Relaxed structures from a DFT study of N on C's site near the interface of SiO2 on the polar faces of 4H-SiC

They can include metastable forms and reference structures, such as a clean host or a free molecule. Learned potentials proposed many of the starting structures, and made any amorphous part.

A periodic cell (C181H16NO126Si240, charge -1), relaxed in HSE06:
564
Lattice="10.6704 11.089 0 -11.524 11.089 0 -0.8096 0.6209 25.9901" pbc="T T T"
C 4.059 4.635 0.504
C 3.631 15.723 0.514
C 3.168 7.625 0.635
C -6.59 12.722 0.646
C 2.74 18.713 0.635
C 0.97 5.299 0.731
C -4.941 6.862 0.711
C 6.155 6.867 0.703
C -2.82 9.026 0.704
C 8.271 9.032 0.708
C -3.559 12.134 0.732
C 7.534 12.136 0.742
C 4.507 12.723 0.66
C 0.542 16.389 0.735
C 1.885 2.381 0.76
C -1.084 3.052 0.799
C -1.913 6.066 0.816
C 0.184 8.288 0.816
C -5.792 9.815 0.78
C 5.304 9.819 0.792
C -8.782 10.559 0.76
C 2.317 10.561 0.773
C -0.672 11.201 0.777
C 10.418 11.201 0.768
C 1.46 13.47 0.776
C -1.509 14.141 0.8
C -4.49 14.98 0.777
C 6.604 14.979 0.792
C -2.34 17.157 0.812
C -0.247 19.378 0.812
Si 2.752 5.851 1.18
Si -7.898 13.986 1.237
Si 3.199 13.987 1.247
Si 2.323 16.942 1.184
Si -6.222 8.087 1.341
Si 4.876 8.086 1.34
Si -4.061 10.323 1.271
Si 7.033 10.327 1.283
Si -5.787 16.221 1.292
Si 5.308 16.219 1.306
Si 0.608 3.578 1.395
Si -2.36 4.319 1.403
Si -0.225 6.582 1.448
Si -3.243 7.32 1.358
Si 1.895 8.817 1.356
Si -1.115 9.498 1.388
Si -7.063 11.042 1.363
Si 4.033 11.043 1.375
Si -10.07 11.75 1.379
Si 1.031 11.75 1.396
Si -4.926 13.264 1.352
Si 6.169 13.265 1.365
Si 0.179 14.668 1.401
Si -2.789 15.409 1.398
Si -0.655 17.674 1.448
Si -3.672 18.411 1.356
Si 1.466 19.909 1.352
Si -1.545 20.589 1.385
Si -1.893 12.453 1.508
Si 9.204 12.454 1.508
C 2.751 5.843 3.125
C 2.323 16.933 3.132
C -3.221 7.318 3.238
C -6.219 8.072 3.218
C 4.877 8.073 3.221
C 1.906 8.804 3.241
C -4.058 10.307 3.177
C 7.033 10.313 3.198
C -7.063 11.035 3.233
C -10.065 11.754 3.246
C -4.928 13.24 3.229
C 6.166 13.241 3.247
C -7.905 13.988 3.154
C 3.193 13.988 3.171
C -5.795 16.208 3.18
C 5.3 16.201 3.203
C -3.649 18.409 3.236
C 1.476 19.895 3.233
C 0.619 3.607 3.266
C -2.361 4.356 3.272
C -0.22 6.569 3.298
C -1.097 9.519 3.266
C 4.034 11.037 3.25
C 1.041 11.756 3.271
C -1.922 12.475 3.336
C 9.173 12.476 3.34
C 0.191 14.698 3.274
C -2.79 15.448 3.264
C -0.649 17.661 3.298
C -1.527 20.61 3.263
Si 2.343 4.124 3.83
Si 4.449 6.339 3.824
Si -4.506 8.574 3.837
Si 6.591 8.571 3.84
Si -5.347 11.512 3.85
Si -8.349 12.265 3.844
Si -6.213 14.484 3.831
Si 1.912 15.217 3.83
Si 4.02 17.435 3.83
Si 0.212 1.893 3.924
Si -0.649 4.841 3.9
Si -3.66 5.595 3.861
Si 1.5 7.068 3.858
Si -1.515 7.802 3.895
Si -7.491 9.31 3.873
Si 3.606 9.306 3.872
Si 0.618 10.024 3.888
Si -2.374 10.75 3.902
Si 8.725 10.75 3.905
Si 5.743 11.518 3.869
Si 2.756 12.268 3.865
Si -0.221 12.984 3.93
Si -3.228 13.722 3.897
Si 7.871 13.722 3.898
Si 4.881 14.478 3.851
Si -1.084 15.933 3.901
Si -4.09 16.683 3.856
Si 1.07 18.165 3.858
Si -1.944 18.894 3.893
Si 0.192 21.117 3.882
C 2.352 4.118 5.723
C -3.655 5.594 5.75
C 4.454 6.347 5.727
C -4.505 8.562 5.735
C 6.589 8.566 5.737
C -7.487 9.315 5.749
C -5.327 11.481 5.715
C -8.38 12.251 5.716
C -6.201 14.503 5.703
C 4.884 14.471 5.748
C 1.915 15.216 5.738
C -4.081 16.688 5.746
C 4.027 17.436 5.732
C 0.196 1.897 5.797
C -0.652 4.846 5.776
C 1.497 7.07 5.751
C -1.511 7.805 5.775
C 3.608 9.305 5.764
C 0.623 10.028 5.779
C -2.37 10.752 5.781
C 8.723 10.755 5.783
C 5.742 11.506 5.758
C 2.756 12.263 5.764
C -0.228 12.985 5.801
C -3.234 13.719 5.76
C 7.868 13.72 5.775
C -1.085 15.939 5.777
C 1.067 18.166 5.751
C -1.941 18.897 5.773
C 0.19 21.117 5.775
Si 0.659 3.625 6.378
Si -2.366 4.36 6.375
Si 2.767 5.826 6.38
Si -0.212 6.575 6.372
Si -3.234 7.328 6.363
Si -6.219 8.084 6.367
Si 4.883 8.064 6.371
Si -9.177 8.81 6.386
Si 1.909 8.794 6.391
Si -1.087 9.532 6.4
Si -4.083 10.278 6.388
Si 7.015 10.276 6.397
Si 4.036 11.026 6.392
Si -7.044 11.099 6.389
Si -10.042 11.757 6.395
Si 1.052 11.757 6.406
Si -1.96 12.489 6.384
Si 9.154 12.485 6.387
Si -5.002 13.208 6.374
Si 6.158 13.227 6.379
Si -7.859 13.929 6.387
Si 3.184 13.984 6.388
Si 0.209 14.718 6.382
Si -2.807 15.438 6.371
Si -5.795 16.198 6.352
Si 5.301 16.204 6.362
Si 2.336 16.938 6.383
Si -0.642 17.668 6.372
Si -3.659 18.414 6.363
Si -1.511 20.62 6.4
C -0.209 6.58 8.248
C -3.234 7.334 8.239
C -5.799 16.195 8.245
C 5.3 16.201 8.245
C -0.639 17.673 8.249
C -3.663 18.423 8.239
C 0.643 3.627 8.261
C -2.366 4.358 8.253
C 2.763 5.845 8.283
C -6.206 8.063 8.267
C 4.888 8.064 8.267
C -9.193 8.799 8.282
C 1.908 8.798 8.282
C -1.085 9.534 8.285
C -4.086 10.284 8.289
C 7.014 10.281 8.288
C -7.079 10.948 8.282
C 4.036 11.021 8.288
C -10.039 11.762 8.295
C 1.055 11.759 8.295
C -1.942 12.476 8.26
C 9.151 12.48 8.259
Si -6.637 12.741 8.268
C -4.86 13.236 8.251
C 6.154 13.216 8.261
C -7.964 14.027 8.283
C 3.187 13.976 8.286
C 0.217 14.718 8.26
C -2.793 15.451 8.255
C 2.333 16.934 8.281
C -1.512 20.626 8.284
Si -1.052 3.106 8.845
Si -1.932 6.117 8.822
Si -1.49 14.193 8.846
Si -4.53 14.941 8.843
Si 6.566 14.948 8.833
Si -2.361 17.203 8.821
Si 1.06 5.341 8.908
Si -4.934 6.835 8.883
Si -7.906 7.575 8.912
Si 3.19 7.563 8.912
Si 0.198 8.3 8.899
Si -2.804 9.051 8.901
Si -5.794 9.787 8.927
Si 5.31 9.782 8.92
Si -8.757 10.523 8.922
Si 2.332 10.522 8.914
Si -11.754 11.268 8.906
Si -0.665 11.267 8.904
Si -3.648 12.014 8.921
Si 7.45 12.007 8.914
Si 4.456 12.742 8.938
Si -9.607 13.495 8.932
Si 1.482 13.491 8.922
Si -7.494 15.691 8.925
Si 3.607 15.701 8.914
Si 0.626 16.437 8.907
Si -5.36 17.914 8.886
Si -0.225 19.392 8.896
Si -3.226 20.135 8.901
C -1.032 3.09 10.709
C -1.933 6.121 10.671
C -1.477 14.18 10.709
C -4.568 14.916 10.699
C 6.559 14.94 10.684
C -2.366 17.203 10.672
C 1.057 5.337 10.821
C -4.934 6.842 10.784
C -7.902 7.575 10.822
C 3.196 7.556 10.822
C 0.195 8.293 10.79
C -2.803 9.047 10.799
C -5.793 9.818 10.838
C 5.309 9.783 10.825
C 2.326 10.522 10.803
C -8.751 10.551 10.817
C -11.762 11.275 10.801
C -0.679 11.276 10.799
C -3.679 12.015 10.838
C 7.453 12.013 10.825
C -9.587 13.486 10.844
C 1.479 13.499 10.828
C -7.473 15.668 10.839
C 3.612 15.701 10.821
C 0.625 16.432 10.817
C -5.358 17.915 10.787
C -0.227 19.39 10.79
C -3.228 20.134 10.796
C 4.453 12.74 10.867
Si -2.358 4.353 11.086
N -6.649 12.741 11.144
Si -2.805 15.432 11.092
Si -5.326 5.1 11.383
Si -0.254 6.558 11.393
Si -3.215 7.301 11.384
Si -9.191 8.812 11.42
Si 1.899 8.793 11.415
Si -1.085 9.542 11.392
Si -4.078 10.281 11.448
Si 7.02 10.28 11.436
Si -10.051 11.765 11.418
Si 1.039 11.764 11.403
Si 6.179 13.256 11.446
Si -5.753 16.18 11.399
Si 2.338 16.937 11.448
Si -0.685 17.651 11.391
Si -3.642 18.386 11.384
Si -1.509 20.632 11.392
Si -1.507 1.425 11.451
Si 0.619 3.616 11.459
Si 2.77 5.827 11.456
Si -6.2 8.078 11.465
Si 4.901 8.057 11.461
Si -7.068 11.036 11.513
Si 4.02 10.998 11.476
Si -1.954 12.518 11.455
Si -4.959 13.243 11.481
Si -7.898 13.964 11.535
Si 3.173 13.992 11.495
Si 0.173 14.711 11.451
C -2.357 4.336 12.81
C -2.788 15.425 12.816
C -5.279 5.082 13.264
C -0.285 6.529 13.294
C -3.196 7.268 13.28
C -9.219 8.797 13.296
C 1.878 8.795 13.29
C -1.081 9.556 13.263
C -4.077 10.279 13.337
C 7.019 10.28 13.325
C -10.049 11.766 13.277
C 1.048 11.766 13.261
C -5.705 16.171 13.282
C -0.712 17.621 13.293
C -3.623 18.357 13.28
C -1.508 20.646 13.263
C -1.515 1.452 13.429
C 0.565 3.624 13.415
C 2.784 5.856 13.363
C -6.179 8.056 13.409
C 4.919 8.054 13.405
C -7.08 10.973 13.432
C 4.019 10.98 13.401
C -1.943 12.541 13.432
C -4.897 13.269 13.412
C 6.194 13.267 13.378
C 0.136 14.715 13.405
C 2.357 16.948 13.353
C -7.946 14.015 13.495
C 3.155 14.012 13.458
Si -0.904 4.791 13.839
Si -3.458 5.435 13.784
Si -1.501 7.812 13.841
Si -1.33 15.883 13.838
Si -3.884 16.526 13.794
Si -1.928 18.902 13.841
Si -2.742 2.881 13.868
Si -6.543 6.298 13.915
Si 4.554 6.299 13.925
Si 1.421 7.07 13.89
Si -10.481 10.044 13.887
Si 0.618 10.045 13.878
Si -2.367 10.774 13.93
Si 8.728 10.774 13.925
Si -3.166 13.972 13.883
Si 0.994 18.16 13.889
Si 0.222 1.872 13.997
Si -4.433 8.524 13.96
Si 6.664 8.525 13.955
Si -7.544 9.213 14.043
Si 3.555 9.215 14.029
Si -5.354 11.516 13.984
Si 5.742 11.519 13.96
Si -8.365 12.235 13.984
Si 2.733 12.237 13.955
Si -0.204 12.963 13.986
Si -6.174 14.506 13.983
Si 4.921 14.505 13.953
Si 1.818 15.286 14.034
Si 2.243 4.197 14.054
C -2.379 4.406 15.126
C -2.794 15.502 15.133
H 1.26 7.145 15.338
H 0.838 18.225 15.337
O -6.311 6.159 15.546
O -1.556 7.94 15.472
O -10.435 10.208 15.534
O 0.67 10.214 15.524
O -1.986 19.031 15.472
O 4.784 6.17 15.557
O -4.104 8.555 15.592
O 6.991 8.56 15.587
O 3.323 8.942 15.649
O -2.358 10.508 15.561
O 8.733 10.51 15.557
O -5.459 11.52 15.6
O 5.636 11.534 15.579
O -8.581 12.112 15.613
O 2.523 12.119 15.586
O -0.003 12.746 15.649
O -6.008 14.729 15.613
O 5.083 14.717 15.585
O 0.417 1.653 15.66
O 1.976 4.494 15.668
O -7.779 8.93 15.66
O 1.564 15.575 15.652
Si -2.608 8.997 16.121
Si -3.038 20.089 16.119
H -2.398 4.447 16.211
Si -10.008 11.626 16.224
Si 1.099 11.634 16.21
H -2.804 15.547 16.218
Si -6.348 16.016 16.529
Si 4.752 16.001 16.511
H -0.709 1.762 17.084
Si 2.388 5.145 17.099
O 2.429 6.759 17.094
Si -8.028 8.242 17.118
Si 3.068 8.252 17.107
Si 5.783 11.842 17.141
H -1.132 12.858 17.075
Si 1.968 16.221 17.088
O 2.011 17.835 17.097
Si -5.308 11.84 17.158
O -4.077 12.865 17.332
O 7.013 12.866 17.328
O -7.656 15.674 17.412
O 3.447 15.655 17.399
O -4.836 5.276 17.648
O -2.35 8.941 17.689
O -6.64 12.559 17.75
O 4.45 12.558 17.736
O -5.268 16.382 17.668
O -2.779 20.032 17.688
O -6.571 8.189 17.804
O 4.523 8.191 17.795
O -9.89 11.485 17.826
O 1.218 11.497 17.812
O -1.089 1.55 17.946
O -5.038 10.413 17.886
O 6.051 10.412 17.865
O -1.506 12.653 17.942
O -9.023 9.091 18.072
O 2.076 9.105 18.06
O 1.497 4.599 18.333
O 1.075 15.674 18.321
Si 8.172 13.246 18.386
Si -2.918 13.252 18.386
O -2.392 3.779 18.514
O -2.821 14.874 18.515
Si 5.564 9.074 18.639
O -2.16 6.48 18.712
Si -5.53 9.072 18.651
O -2.589 17.572 18.716
Si -2.715 7.988 18.935
Si -9.628 10.315 18.942
Si 1.472 10.327 18.931
Si -3.146 19.08 18.934
O -4.756 19.168 19.042
O -4.325 8.076 19.051
Si -6.983 13.312 19.146
Si 4.116 13.309 19.136
Si -5.232 5.039 19.242
O -8.544 13.699 19.274
O 2.556 13.694 19.276
Si -5.66 16.133 19.26
O -6.058 14.581 19.423
O 5.043 14.576 19.412
Si -2.414 5.073 19.487
Si -2.84 16.165 19.491
Si 1.452 14.802 19.647
Si 1.877 3.717 19.651
H -6.28 5.938 19.713
O 0.065 10.025 19.653
H -6.705 17.031 19.74
O -0.364 21.101 19.663
O 7.743 12.547 19.78
O -3.344 12.552 19.78
O -6.248 9.554 20
O 4.85 9.557 19.99
O -3.891 5.23 20.129
O -4.314 16.32 20.141
O 0.522 3.014 20.187
O -8.595 10.659 20.163
O 2.504 10.669 20.154
O 0.097 14.101 20.186
O -2.051 8.596 20.26
O -6.577 12.255 20.287
O 4.53 12.253 20.276
O -2.489 19.688 20.263
O -1.324 4.853 20.649
O -1.745 15.942 20.65
Si -7.048 10.768 20.676
Si 4.051 10.771 20.668
Si -1.007 9.69 20.814
Si -1.441 20.775 20.821
O 2.431 4.659 20.877
O 2.006 15.749 20.869
Si -0.52 3.601 21.292
O -1.849 10.978 21.309
O 9.243 10.977 21.313
Si -2.848 12.254 21.281
Si 8.243 12.253 21.281
Si -0.942 14.69 21.293
O -1.559 2.461 21.731
O -1.98 13.55 21.736
O 1.05 6.697 21.762
O 0.629 17.785 21.762
O -0.238 9.012 22.067
O -0.674 20.095 22.074
Si 1.653 5.247 22.177
O -6.58 10.687 22.224
O 4.514 10.69 22.217
O -4.174 12.027 22.201
O 6.918 12.028 22.204
Si 1.232 16.335 22.174
O 0.411 4.218 22.485
O -0.009 15.306 22.484
Si 0.195 7.635 22.766
Si -0.231 18.718 22.767
Si -5.471 11.534 23.067
Si 5.62 11.532 23.067
O -1.124 6.793 23.224
O -1.548 17.872 23.221
O 2.532 5.502 23.508
O 2.112 16.583 23.507
O -6.294 12.668 23.837
O 4.795 12.662 23.841
O 1.149 7.925 24.045
O 0.722 19.001 24.048
O -2.264 4.462 24.124
O -2.686 15.548 24.123
O -7.416 14.79 24.227
O 3.69 14.79 24.242
O -1.348 2.033 24.331
O -6.023 5.996 24.323
O -7.165 8.185 24.285
O 3.932 8.189 24.279
O -4.426 8.25 24.296
O -8.728 10.111 24.339
O -4.926 10.655 24.293
O 6.162 10.654 24.294
O -11.102 11.256 24.342
O -1.757 13.123 24.337
O -6.453 17.087 24.316
O -4.851 19.34 24.293
O -2.818 21.468 24.348
O 2.38 10.12 24.35
O -2.385 10.381 24.351
O 0.001 11.249 24.351
O -8.892 12.664 24.368
O 2.201 12.672 24.385
Si -1.506 5.878 24.493
Si -1.931 16.964 24.494
Si -7.847 16.264 24.614
Si 3.252 16.264 24.619
Si -5.782 7.517 24.837
Si 5.315 7.519 24.831
Si -8.66 8.562 24.779
Si 2.44 8.566 24.779
Si -3.78 9.674 24.845
Si 7.311 9.677 24.846
Si -7.445 13.295 24.757
Si 3.653 13.294 24.767
Si -9.601 11.322 24.912
Si 1.499 11.324 24.924
Si -1.463 11.63 24.908
Si 9.627 11.63 24.901
Si -2.302 3.123 25.069
Si -2.72 14.211 25.069
O -0.098 5.672 25.309
O -4.068 13.231 25.348
O -0.524 16.758 25.313
O -2.546 6.762 25.373
O 7.017 13.236 25.357
O -2.969 17.853 25.369
H 0.99 3.015 25.656
H -0.644 8.863 25.712
H -6.633 10.441 25.678
H 4.464 10.452 25.69
H 0.567 14.099 25.672
H -5.264 15.589 25.673
H 5.825 15.587 25.688
H -1.078 19.951 25.708
